Computed values

1. Mn2PdIn (space group F-43m): PBEsol+DMFT largest lasting moment of a d shell in the paramagnet 3.751 μB, largest instantaneous moment of a d shell 3.866 μB
2. La4CoBi2 (space group I4/mmm): PBEsol+DMFT largest lasting moment of a d shell in the paramagnet 0.087 μB, largest instantaneous moment of a d shell 1.387 μB, mass enhancement of the quasiparticles 1.027
3. ZrNi2In5 (space group I4/mmm): PBEsol+DMFT largest lasting moment of a d shell in the paramagnet 0.041 μB, largest instantaneous moment of a d shell 0.931 μB, mass enhancement of the quasiparticles 1.122
4. CrPd2PtNi4 (space group P4/mmm): PBEsol+DMFT (remark: not the ground state) largest lasting moment of a d shell in the paramagnet 3.488 μB, largest instantaneous moment of a d shell 3.758 μB
5. Co3Ga2 (space group P4/mmm): PBEsol+DMFT largest lasting moment of a d shell in the paramagnet 1.612 μB, largest instantaneous moment of a d shell 1.882 μB
6. FeCo4Pd (space group P6/mmm): PBEsol+DMFT largest lasting moment of a d shell in the paramagnet 2.434 μB, largest instantaneous moment of a d shell 2.706 μB
7. FeNi3S4 (space group P-43m): PBEsol+DMFT largest lasting moment of a d shell in the paramagnet 0.620 μB, largest instantaneous moment of a d shell 1.896 μB, mass enhancement of the quasiparticles 1.548
8. Nb2GaC MAX phase (space group P63/mmc): PBEsol+DMFT largest lasting moment of a d shell in the paramagnet 0.094 μB, largest instantaneous moment of a d shell 1.695 μB, mass enhancement of the quasiparticles 1.081
9. SrIrNi (space group Imma): PBEsol+DMFT largest lasting moment of a d shell in the paramagnet 0.177 μB, largest instantaneous moment of a d shell 0.982 μB, mass enhancement of the quasiparticles 1.446
10. BaVO3 (space group P21/m): PBEsol+DMFT largest lasting moment of a d shell in the paramagnet 0.996 μB, largest instantaneous moment of a d shell 1.585 μB
11. L12 TiCo3, -1.5% [111] uniaxial strain: PBEsol+DMFT largest lasting moment of a d shell in the paramagnet 0.303 μB, largest instantaneous moment of a d shell 1.618 μB, mass enhancement of the quasiparticles 1.591
12. Sc2Ni9Ga (space group P4/mmm): PBEsol+DMFT largest lasting moment of a d shell in the paramagnet 0.200 μB, largest instantaneous moment of a d shell 1.014 μB, mass enhancement of the quasiparticles 1.522
13. TaTcIrAl (space group F-43m): PBEsol+DMFT largest lasting moment of a d shell in the paramagnet 0.000 μB, largest instantaneous moment of a d shell 1.559 μB, mass enhancement of the quasiparticles 1.032
14. Ni2Cu7 (space group Immm): PBEsol+DMFT largest lasting moment of a d shell in the paramagnet 0.228 μB, largest instantaneous moment of a d shell 1.000 μB, mass enhancement of the quasiparticles 1.570
15. BaEr2NiO5 (space group Immm): PBEsol+DMFT largest lasting moment of a d shell in the paramagnet 1.822 μB, largest instantaneous moment of a d shell 1.878 μB
16. Y4CoCuS2 (space group Amm2): PBEsol+DMFT largest lasting moment of a d shell in the paramagnet 0.285 μB, largest instantaneous moment of a d shell 1.466 μB, mass enhancement of the quasiparticles 1.162
17. Cr2TiTaN4 (space group Cm): PBEsol+DMFT largest lasting moment of a d shell in the paramagnet 2.617 μB, largest instantaneous moment of a d shell 2.901 μB
18. SrMnSi (space group P4/nmm): PBEsol+DMFT largest lasting moment of a d shell in the paramagnet 2.112 μB, largest instantaneous moment of a d shell 2.709 μB
19. CoPd2Zn (space group P4mm): PBEsol+DMFT largest lasting moment of a d shell in the paramagnet 1.524 μB, largest instantaneous moment of a d shell 1.795 μB, mass enhancement of the quasiparticles 6.500
20. V2MoCrN4 (space group P-6m2): PBEsol+DMFT largest lasting moment of a d shell in the paramagnet 0.305 μB, largest instantaneous moment of a d shell 1.923 μB, mass enhancement of the quasiparticles 1.353
21. YMnCuP2 (space group I-4m2): PBEsol+DMFT (remark: not the ground state) largest lasting moment of a d shell in the paramagnet 1.786 μB, largest instantaneous moment of a d shell 2.434 μB
22. LaNiAs (space group P63/mmc), in the LaNiSb lattice: PBEsol+DMFT largest lasting moment of a d shell in the paramagnet 0.057 μB, largest instantaneous moment of a d shell 0.989 μB, mass enhancement of the quasiparticles 1.195
23. arsenopyrite-type RhSb2: PBEsol+DMFT largest lasting moment of a d shell in the paramagnet 0.027 μB, largest instantaneous moment of a d shell 1.144 μB, mass enhancement of the quasiparticles 1.034
24. Ta3NbC5 (space group Cm): PBEsol+DMFT largest lasting moment of a d shell in the paramagnet 0.060 μB, largest instantaneous moment of a d shell 1.626 μB, mass enhancement of the quasiparticles 1.008
25. Na2PdCl6 (space group R-3): PBEsol+DMFT largest lasting moment of a d shell in the paramagnet 0.033 μB, largest instantaneous moment of a d shell 1.069 μB
26. FeMn3Pd3 (space group Cm): PBEsol+DMFT (remark: not the ground state) largest lasting moment of a d shell in the paramagnet 3.860 μB, largest instantaneous moment of a d shell 3.957 μB
27. Cu4As6N12O (space group I-43m), pressure: 12 GPa: PBEsol+DMFT largest lasting moment of a d shell in the paramagnet 0.895 μB, largest instantaneous moment of a d shell 0.963 μB
28. Mn2Ir3Zn (space group P4/mmm), in the W2Ir3Zn lattice: PBEsol+DMFT largest lasting moment of a d shell in the paramagnet 2.913 μB, largest instantaneous moment of a d shell 3.245 μB
29. NaInMoF6 (space group P312): PBEsol+DMFT largest lasting moment of a d shell in the paramagnet 2.727 μB, largest instantaneous moment of a d shell 2.873 μB
30. Mn3Rh (space group P-4m2): PBEsol+DMFT largest lasting moment of a d shell in the paramagnet 1.732 μB, largest instantaneous moment of a d shell 2.643 μB, mass enhancement of the quasiparticles 3.693
31. TiMnTe4 (space group C2/m), (100) in-plane biaxial strain of +1.6%, no out-of-plane cell relaxation: PBEsol+DMFT largest lasting moment of a d shell in the paramagnet 3.467 μB, largest instantaneous moment of a d shell 3.639 μB
32. TaRhAuZn (space group I-4m2): PBEsol+DMFT largest lasting moment of a d shell in the paramagnet 0.097 μB, largest instantaneous moment of a d shell 1.190 μB, mass enhancement of the quasiparticles 1.041